| formula | space group | system | theory | result |
|---|---|---|---|---|
| LuIn3Al4O12 | R3 | - | PBEsol | mixing energy relative to LuAlO3 and InAlO3 in the R3c structure 6.400 meV atom⁻¹ |
| rock-salt LiBr | Fm-3m | (001) surface, 16.5 Å film | PBE | ionization potential (IP) 6.63 eV |